Simulation summary

We ran r²SCAN+rVV10 on an O atom (in CH3AlClO3; bonded to 2 O; accepting an H bond from O) of the adsorbed product of the step O-AlMeCl* + O3 → O-AlCl(OOOMe)* (earlier: AlMe2Cl monomer binds at O-H and loses Me as CH4) on hydroxylated alpha-phase Al2O3 (0001) with 15.3 × 10¹⁴ bridging OH groups per cm² (adsorbed at an areal density of 0.73/nm²) (remark: the product may have lower forms) and found that its d_min(O–O) is 1.42 Å, its upper end of the O–O bond-length range is 1.47 Å, its H···acceptor distance of the hydrogen bond accepted from O is 1.73 Å and its height h above the top non-H atom of the adsorbate-free slab is 2.5 Å.